Crystal	Space group	Case	Functional	Result
Ge5Si2C3	R3m	(11-20) surface, 3.5 Å film	r2SCAN	mean density of states in a window of roughly ±0.2 eV centred on E$_F$ 0.366 states/eV per atom
Li4SrSe2I2	P4/mmm	neutral Se vacancy, 36-atom cell	PBEsol	mean outward displacement of first-shell atoms from the defect site -0.094 Å; maximum atomic displacement in the host lattice 0.218 Å